First-principles data

With ωB97X-D3(BJ), we obtain for the gas-phase protolysis Ni(tmeda)Cl2 + (CH3)2NNH2 → Ni(CH3N(CH3)NH)(tmeda)Cl + HCl (tmeda: tetramethylethylenediamine) (remark: a ground state's spin is unsure) a length of the newly formed Ni–N bond in the first product of 1.84 Å, a Mayer's bond order for the new nickel-nitrogen bond in the first-listed product of 0.92 and a partial atomic charge (Hirshfeld) on Ni in product 1 of 0.23 e.